First-principles data

Crystal & Case & Theory & Mean Rh–N(ammine) distance [Å] & no. of H-bonds donated to outer H₂O & Number of H-bonds accepted by the solute from the outer waters \\
\hline
aqueous [Rh(NH3)6]³⁺ & octahedral, singlet & B3LYP-D4/C-PCM with 12 explicit outer waters & 2.087 & 11 & 0.00 \\